Calculated properties

rhombohedral Sc-Zr-Zn compound Sc2Zr3Zn2 (R3m, no. 160), (11-20)-oriented surface, 4.8 Å thick film; HSE03; calculated energy band gap: 0.00 eV
PdAuCuSn2, (11-20) film, about 9 Å thick (on the ordered crystal's own axes), with In for the outermost Sn; PBEsol; calculated energy band gap: 0.00 eV